| Compound | Space group | System | Theory | Remark | Cleaving energy [J/m^2] |
|---|---|---|---|---|---|
| GaInSeTe | R3m | two-dimensional crystal, 2L | PBE+D3(BJ) | - | 0.33 |
| In2SeS | R3m | sheet, 1 layer | PBE+D3(BJ) | - | 0.30 |
| tantalum diselenide | P63/mmc | two-dimensional crystal, 2L | LDA | - | 0.24 |
| ordered GeS0.5Se0.5 | P21/m | two-dimensional crystal, 4L | rVV10 | - | 0.51 |
| 1T-SnSe2 | P-3m1 | sheet, 4 layers | PBE+D3 | doubtful: the cell may not be fully relaxed | 0.34 |
| MoSeTe | C2/m | two-dimensional crystal, 2L | rev-vdW-DF2 | - | 0.36 |
| copper(I) sulfate | Fddd | two-dimensional crystal, 3L | vdW-DF2 | - | 0.65 |
| tetradymite-type Sb2SeTe2 | R-3m | two-dimensional crystal, layer count 1 | PBE+D3(BJ) | - | 0.46 |